Calculated properties

1. SnZnS2 (tin zinc sulfide), atomically thin sheet, using the SnZnSe2 cell parameters: PBEsol calculated direct gap Eg,dir 1.542 eV
2. BaSrHfSnO6 in P42/m: SevenNet-l3i5 (machine-learned potential) highest Γ-point phonon frequency of the simulation cell 774.0 cm-1, ΔE relative to the I-4 configuration 0.886 meV per atom
3. Ti2STe3 in P3m1, no. 156, using the Mo2STe3 cell parameters: optB88-vdW density of electronic states g(E) within roughly 0.2 eV on either side of the Fermi level 0.610 states/eV per atom
4. CSiO4 in F-43m, no. 216: PBEsol Voigt–Reuss–Hill shear modulus 67.98 GPa, aggregate Young's modulus Y (VRH) 181.7 GPa, c11 239.2 GPa, c12 158.4 GPa, c44 96.30 GPa
5. Hf4CN2 in I4/mmm, no. 139: LDA calculated band gap 0.0 eV
6. Li7TiO6 in R3: SevenNet-0 (machine-learned potential) average volume per atom 9 Å³/atom
7. In2GaAlS6 (indium gallium aluminum sulfide) in P-6m2, no. 187: PBEsol average volume per atom 21 Å³/atom
8. HfTiSi4 (hafnium titanium silicide) in Amm2, no. 38: PBE density of electronic states g(E) within roughly 0.2 eV on either side of the Fermi level 0.221 states/eV per atom